Within ωB97M-V//r²SCAN+rVV10, the reaction HfCl4 → HfCl3* + Cl* at a full inhibitor layer of 1,2,4-triazole (bound by triazole + OH* → C2H2N3* + H2O; 4.2 per nm²), less one molecule per cell, on non-crystalline HfO2 with 6.7 surface OH groups per square nanometer (A = 1.19 nm² per cell) (remark: not checked against measurements; one patch of a glass that a learned potential made) is found to have a final-state energy with products adsorbed, relative to reactants at infinite separation of -1.73 eV.
Within transition-state theory on optB88-vdW//r²SCAN+rVV10, the reaction Cl* + Hf(MeCp)2Me(OMe) → Me* + Hf(MeCp)2Cl(OMe) (Hf(MeCp)2Me(OMe) = methoxo(methyl)bis(methylcyclopentadienyl)hafnium) on α-cristobalite SiO2(101) surface with 4.9 Cl atoms per nm² (in-plane cell area 1.63 nm², pressure of the gas 10 Pa) (remark: r2SCAN+rVV10 missed its lab check on sticking probabilities; a higher saddle may lie on the way; with estimated vibrations) is found to have a log10 of net reaction events per site per second at 150 °C, disregarding competing reactions of -9.3, a log10 of net reaction events per site per second at 250 °C, disregarding competing reactions of -8.5, a log10 of net reaction events per site per second at 350 °C, disregarding competing reactions of -7.9 and a log10 of net reaction events per site per second at 450 °C, disregarding competing reactions of -7.5.
The reaction N-H* + Hf(OtBu)4 → N-Hf(OtBu)3* + tBuOH (Hf(OtBu)4 = tetrakis(tert-butoxo)hafnium) on NH-terminated TiN(111) (a full NH monolayer on the sites of the next N layer) (A = 1.47 nm² per cell) was studied in optB88-vdW//r²SCAN+rVV10 (remark: r2SCAN+rVV10 missed its lab check on barriers; the saddle covers only part of the step), where its activation barrier relative to the adsorbed state equals 0.83 eV and its transition-state energy referenced to the reactants at infinite separation equals -0.45 eV.
The reaction [C4H9S]* + SiH2I2 → I* + [C4H9S]SiH2I* at a full inhibitor layer of butanethiol (bound by BuSH → C4H9S* + ½ H2; 6.1 per nm²), less one molecule per cell, on bare tungsten(110) (A = 1.48 nm² per cell) was studied in rev-vdW-DF2//r²SCAN+rVV10 (remark: not checked against measurements; the reference layer relaxed to a lower form; the top may be a constrained point on the way into the layer), where its transition-state energy referenced to the reactants at infinite separation equals -0.30 eV.